First-principles data

| Formula | Space group | Case | Theory | Remark | Result |
|---|---|---|---|---|---|
| HfTiO$_{4}$ (hafnium titanium oxide) | P2$_{1}$, #4 | +1% [001] uniaxial strain | r2SCAN | - | energy relative to the unstrained cell 0.639 meV/atom; uniaxial stress, positive in tension 2.362 GPa |
| In$_{4}$SbAs$_{3}$ | P-43m, #215 | +3% biaxial strain in (001), no Poisson relaxation | GFN1-xTB (tight binding) | - | energy relative to the unstrained cell 16.51 meV/atom; mean in-plane stress, positive in tension 2.780 GPa |
| GeSi$_{4}$C$_{5}$ | P3m1, #156 | +1% biaxial strain in (0001), no Poisson relaxation | PBEsol | doubtful | energy relative to the unstrained cell 3.884 meV/atom |
| In$_{2}$Te$_{3}$ (indium telluride) | Imm2, #44 | uniaxially strained by +3% along [001], zero transverse strain | PBE | - | energy relative to the unstrained cell 2.102 meV/atom; uniaxial stress, positive in tension 0.565 GPa |
| LiNbO$_{2}$ (lithium niobium oxide) | P6$_{3}$/mmc, #194 | -0.5% isotropic strain within the (0001) plane | MACE-MPA-0 (machine-learned potential) | - | energy relative to the unstrained cell 0.790 meV/atom; mean in-plane stress, positive in tension -2.458 GPa |
| BN | P-6m2, #187 | -2.4% biaxial strain in (0001), no Poisson relaxation | rev-vdW-DF2 | - | energy relative to the unstrained cell 37.25 meV/atom; mean in-plane stress, positive in tension -29.42 GPa |
| tetragonal WMgSr$_{2}$O$_{6}$ | - | -3% isotropic strain within the (001) plane | revPBE+SOC | - | energy relative to the unstrained cell 15.89 meV/atom; mean in-plane stress, positive in tension -6.784 GPa |
| W$_{2}$MoO$_{9}$ (tungsten molybdenum oxide) | Cmmm, #65 | +4.5% biaxial strain in (001), no Poisson relaxation | PBEsol | - | energy relative to the unstrained cell 78.57 meV/atom; mean in-plane stress, positive in tension 17.29 GPa |